DFT results

| Formula | Space group | Case | Functional | Remark | Calculated band gap [eV] | experiment |
|---|---|---|---|---|---|---|
| LaY<sub>6</sub>LuSi<sub>8</sub> | Cm, No. 8 | - | HSE06 hybrid DFT | - | 0.00 | - |
| Ba2IrNiZn6 | R-3m | (11-20) surface, 9.9 Å film | DFT-LDA | - | 0.00 | - |
| In2Al5GaTe4S4 | Cm | - | B3LYP | - | 1.12 | - |
| Lu<sub>6</sub>IrTe<sub>2</sub> | P-62m, No. 189 | - | HSE06 hybrid DFT | - | 0.00 | - |
| Cu<sub>2</sub>ZrS<sub>3</sub> | C2/m, No. 12 | - | HSE06 hybrid DFT | - | 1.52 | - |
| monoclinic Ca2RhGeSn | C2/m, monoclinic | (010) surface plane, 8.8 Å thick film | r2SCAN meta-GGA | - | 0.00 | - |
| BeZnTeS | Cm, No. 8 | - | GW (G0W0@r2SCAN) | - | 2.66 | - |
| In<sub>6</sub>TeS<sub>2</sub>Se<sub>3</sub> | Cm, No. 8 | free-standing 2D crystal, number of layers: 2 | rVV10 | - | 0.77 | - |
| CuTa<sub>2</sub>Sb<sub>3</sub> | P-4m2, No. 115 | - | GGA-PBEsol | - | 0.00 | - |
| KSrSb | P63/mmc | (10-10) surface, 20.0 Å film | HSE06 hybrid DFT | - | 0.00 | - |
| Zn<sub>3</sub>AsPO<sub>8</sub> | P1, No. 1 | - | DD-r2SCANH | - | 6.19 | - |
| CdZn2SSe2 | I-4m2 | (100) surface, 10.0 Å film | BLYP | - | 1.46 | - |
| Zr2MoRh | Fm-3m | (110) surface, 9.2 Å film | HSE06 hybrid DFT | - | 0.00 | - |
| Cs<sub>3</sub>PtO<sub>4</sub> | I4/mmm, No. 139 | (100)-oriented surface, 13.5 Å thick film | r2SCAN meta-GGA | - | 0.00 | - |
| Au<sub>3</sub>Ag<sub>2</sub>In | Pmmn, No. 59 | - | r2SCAN meta-GGA | - | 0.00 | - |
| CaO2 | - | (001) film, about 14 Å thick | HISS | - | 4.91 | - |
| LaSc<sub>5</sub>Zn<sub>4</sub> | P4/mmm, No. 123 | (101)-oriented surface, 13.1 Å thick film | DFT-LDA | - | 0.00 | - |
| Sr<sub>6</sub>TiMnSn<sub>2</sub>O<sub>14</sub> | Amm2, No. 38 | - | r2SCAN+rVV10 | - | 1.63 | - |
| Ti<sub>4</sub>RuAlN<sub>2</sub> | P-6m2, No. 187 | - | optPBE-vdW | - | 0.00 | - |
| YbCuSb | P6<sub>3</sub>mc, No. 186 | (11-20)-oriented surface, 4.5 Å thick film | HSE06 hybrid DFT | 4f levels left out | 1.25 | - |
| CaPd<sub>4</sub>P<sub>2</sub> | P4<sub>2</sub>/mnm, No. 136 | (001)-oriented surface, 3.7 Å thick film | rev-vdW-DF2 | - | 0.00 | - |
| AgAlTe<sub>2</sub> | Pmn2<sub>1</sub>, No. 31 | (010)-oriented surface, 8.8 Å thick film | HSE06 hybrid DFT | - | 1.32 | bulk AgAlTe2 (I-42d): band gap = 2.27 eV |
| MgSc<sub>5</sub>Zn<sub>4</sub> | P4/mmm, No. 123 | (110)-oriented surface, 9.3 Å thick film | BEEF-vdW | - | 0.00 | - |
| CsPdCl3 | Ibam | - | HSE12+SOC | - | 3.73 | - |
| BaPdTe | - | (110) surface slab, about 11 Å thick, orientation given in the ordered crystal's axes, with calcium in place of the outermost barium | r2SCAN meta-GGA | - | 0.81 | - |
| MoSi2O6 | C2/c | - | HSE06 hybrid DFT | - | 1.23 | - |
| In<sub>3</sub>SbS<sub>6</sub> | P2<sub>1</sub>/m, No. 11 | (010)-oriented surface, 7.7 Å thick film | r2SCAN meta-GGA | - | 2.28 | - |
| RhCuSe<sub>4</sub> | P2/m, No. 10 | (100)-oriented surface, 9.6 Å thick film | HSE06 hybrid DFT | - | 0.00 | - |
| WMo<sub>9</sub> | P4/mmm, No. 123 | (110)-oriented surface, 6.6 Å thick film | HSE06 hybrid DFT | - | 0.00 | - |
| MoW2ZrS6Te2 | Imm2 | - | rVV10 | - | 0.00 | - |
| Ti3AlO | Cmcm | (110) surface, 11.6 Å film | WC | - | 0.00 | - |
| Sc<sub>6</sub>SbSe<sub>5</sub> | C2/m, No. 12 | (010)-oriented surface, 5.8 Å thick film | HSE06 hybrid DFT | - | 0.00 | - |